r2SCAN meta-GGA run on tetragonal Sc2ZrRh5B2 [P4/mbm] finished: dip position in the reflection spectrum = 520 nm, reflectance at the local minimum of the reflection spectrum = 44 %